When Ba2YInSe5 (space group Cmc21) (+1% biaxial strain in the (001) plane, other dimensions held) is calculated with r2SCAN, the mean distance to the nearest neighbour is 2.820 Å, the shortest distance from Ba to its first shell of neighbours is 3.286 Å and the longest distance from Ba to its first shell of neighbours is 3.880 Å.